First-principles data

At the ωB97M-V//ωB97X-D3(BJ) level, gaseous CH3F (name: fluoromethane) shows a cation energy change on optimisation from the neutral molecule's geometry of -0.63 eV. At the ωB97M-V//ωB97X-D3(BJ) level, gaseous RhI4 (name: rhodium tetraiodide) (remark: a ground state's spin is unsure; spin-contaminated) shows an energy change of the cation on relaxation from the neutral geometry (with rearrangement) of -0.66 eV.